Task: estimate the RPBE on rescaled PBEsol geometries result for the solute W on the (0001) surface of Ru [P63/mmc] (unreconstructed, with the A step (close-packed, with a square microfacet), on the vicinal (01-19) surface with terraces 10.5 Å wide on average, between A and B steps in turn, one W per 8.1 Å of step, relative to W in place of a top-layer Ru atom in the terrace's middle) (remark: not checked against measurements).
Answer: substitutional site energy at a step-edge Ru position 0.27 eV, E<sub>site</sub> (solute replacing top-layer Ru at the step foot) -0.26 eV, relative energy of the step-bound adatom configuration (additional Ru atom taken at the bulk energy per atom) 0.52 eV and site energy as a terrace adatom (extra Ru atom referenced to the bulk) 1.73 eV

Task: estimate the PBEsol on rescaled r2SCAN geometries (VASP) result for copper on a scandium site at a coherent twin boundary (CTB) on (111) in Al<sub>3</sub>Sc (scandium trialuminide) [Pm-3m] (reflection twin boundary, value at this site minus that at its bulk site) (remark: not checked against measurements; the reference site may not be converged).
Answer: segregation energy at a site with 12 aluminum neighbours, 0.0 Å from the fault centre -0.135 eV and segregation energy at a site with 12 aluminum neighbours, 2.3 Å from the fault centre -0.213 eV